First-principles data

Q: What does WC give for rhombohedral AlIn4N2As3 (space group No. 160) (remark: doubtful: it includes the strain energy of another functional's geometry)?
A: The ΔE_f is -0.01 eV per atom.

Task: estimate the optB88-vdW result for ZrTaRu2 (space group P4/mmm).
Answer: ΔE_f -0.51 eV per atom

Q: What does r²SCAN give for tetragonal CuK2RbSe2 (space group No. 139)?
A: The ΔE_f is -0.98 eV per atom.

Q: What does OFR2 give for SiZrCN (space group R3m)?
A: The ΔE_f is -0.52 eV per atom.

Task: estimate the PBEsol result for orthorhombic NiAsTe (space group No. 31).
Answer: ΔE_f -0.24 eV per atom

Task: estimate the LDA result for tetragonal ordered Sr0.5Ca0.5F2 (space group No. 123).
Answer: ΔE_f -4.17 eV per atom

Task: estimate the PET-OMat-S (machine-learned potential) result for hexagonal Cu2ScMg (space group No. 194).
Answer: ΔE_f -0.20 eV per atom

Task: estimate the HSE06 result for Zn2Cd2SeTe3 (space group C2).
Answer: ΔE_f -0.65 eV per atom

Task: estimate the HSE06 result for orthorhombic Ga2InRu6Nb3 (space group No. 71).
Answer: ΔE_f -0.68 eV per atom

Task: estimate the HSE06 result for cubic Ag3AsSe4 (space group No. 215) (remark: doubtful: it includes the strain energy of another functional's geometry).
Answer: ΔE_f -0.11 eV per atom

Q: What does PBEsol give for tetragonal cesium tetrabromopalladate(II) (Cs2PdBr4) (space group No. 139)?
A: The ΔE_f is -1.34 eV per atom.

Q: What does revTPSS give for Mg5SeS2Te2 (space group Imm2) (remark: doubtful: it includes the strain energy of another functional's geometry)?
A: The ΔE_f is -1.19 eV per atom.